When Mg substituting for Si at the (112)[1-10] symmetric tilt grain boundary in C11b MoSi2 (1.22 solute atoms per nm²) is calculated with r2SCAN, the minimum Mg-Si distance is 2.51 Å, the minimum Mg-Mo distance is 2.72 Å, the Bader charge on the magnesium solute is 1.59 e and the normal expansion relative to the clean grain boundary is 0.02 Å.